Calculated properties

TiMo (Fd-3m) was studied in r2SCAN meta-GGA, where its density equals 7.45 g/cm³, its cohesive energy equals 5.22 eV/atom and its states at Fermi level equals 1.29 per eV per atom. ScMnFeGe (F-43m) was studied in r2SCAN meta-GGA, where its magnetic moment equals 1.06 μB per atom. FeCuRb$_2$Cl$_6$ (I4/mmm) was studied in r²SCANh, where its magnetic moment equals 0.00 μB per atom. Within GGA-PBE, Li$_5$OBr$_3$ (P4/mmm) is found to have a density of 3.22 g/cm³, an energy above competing phases of 21 meV/atom and a cohesive energy of 3.34 eV/atom. Ba2BeH6 (I-42m) was studied in r2SCAN meta-GGA, where its computed band gap equals 3.35 eV. Within r2SCAN meta-GGA, TlSc2F7 (I4/mmm) is found to have a formation energy of -3.73 eV per atom. Within HSE06 hybrid DFT, BaSrSnO4 (P4/nmm) is found to have a computed least direct gap of 4.85 eV, a density of 6.22 g/cm³ and an energy above competing phases of 7 meV/atom. SrCu4As2 (R-3m) was studied in GGA-PBE, where its computed band gap equals 0.00 eV. Within DD-r²SCANH, BeB$_3$P$_3$O$_{13}$ (P1) is found to have an excess of the least direct gap over the band gap by DD-r2SCANH of 0.12 eV. Within r2SCAN meta-GGA, strontium tantalum oxynitride (Imma) is found to have a volume of 13.1 Å³ per atom. TcCs$_2$Br$_6$ (Fm$\bar{3}$m) was studied in r²SCAN+rVV10, where its formation energy equals -1.37 eV per atom. Within r²SCAN+rVV10, AgBaSb (P6$_3$/mmc) is found to have a shear modulus of 30 GPa and a Young's modulus of 74 GPa. Pt$_4$RhCe$_2$Si$_3$ (P4/nmm) was studied in r2SCAN meta-GGA, where its density equals 11.55 g/cm³, its energy above competing phases equals -18 meV/atom, its cohesive energy equals 6.18 eV/atom and its states at Fermi level equals 0.86 per eV per atom. Fe$_4$MnTaGe$_2$ (R$\bar{3}$m) was studied in GGA-PBE, where its computed band gap equals 0.00 eV. LaAs2 (P21/c) was studied in HSE06 hybrid DFT, where its computed band gap equals 0.42 eV. Within GGA-PBE, Mg$_2$O$_3$H$_3$Br (R$\bar{3}$m) is found to have a formation energy of -1.73 eV per atom.